{"compound": "monoclinic HfO2", "space_group": "P21/c", "system": "vacancy of O, on the O site with 4 Hf neighbours at a mean 2.20 Å, net spin 1 μB at charge -1 and 2 μB at charge -2", "method": "DFT-HSE06", "remark": "the spin is unsure; from an extrapolated curve; such barriers missed their lab check, and real ones can be far lower", "classical electron-capture energy barrier from the crossing of the configuration-coordinate curves, initial charge -1 [eV]": 0.14, "Marcus-theory energy barrier to electron capture, initial charge -1 [eV]": 0.14}